[RPBE on rescaled r2SCAN geometries] Ru [#194], interstitial Ar diffusion (remark: not checked against measurements; the small cell strains the interstitial, raising its energy; the small cell strains the saddle, raising its energy): energy barrier to diffusion parallel to the (001) plane uncorrected for zero-point vibrations = 0.81 eV, diffusion barrier in the (001) plane with r2SCAN zero-point correction = 0.79 eV
[RPBE on rescaled r2SCAN geometries] TiAlN₂ [#141], interstitial S diffusion, host N pushed off its site and replaced by S in the relaxed initial state (remark: not checked against measurements; the small cell strains the interstitial, raising its energy; the small cell strains the saddle, raising its energy; a lower path may have been missed; by separate channels that join only at a higher energy): energy barrier to diffusion parallel to the (001) plane uncorrected for zero-point vibrations = 3.19 eV, diffusion barrier in the (001) plane with r2SCAN zero-point correction = 3.19 eV
[RPBE on rescaled r2SCAN geometries] ZrB₂ [#191], interstitial F diffusion (remark: not checked against measurements): energy barrier to diffusion parallel to the (001) plane uncorrected for zero-point vibrations = 1.15 eV, diffusion barrier in the (001) plane with r2SCAN zero-point correction = 1.12 eV